Calculated properties

Formula & Space group & System & Method & Remark & Computed widest gap in the density of states around EF [eV] & Computed highest occupied to lowest unoccupied eigenvalue gap [eV] \\
\hline
Mg9Te8S & R3m & well-separated dopants & LAK & - & 3.148 & 3.148 \\
GeSi9 & Cm & - & PBEsol & doubtful: the k-points may have missed a band edge, or a crossing of bands & 0.552 & 0.552 \\
Cd3ZnSeTe3 & R3m & antimony dopant on a tellurium site (Sb_Te) (next to 1 Cd and 3 Zn), site fraction 1/12 & HSE06 & - & 1.115 & 0.000 \\
ScInGa2O6 & R3 & - & r2SCANh & - & 4.325 & 4.325 \\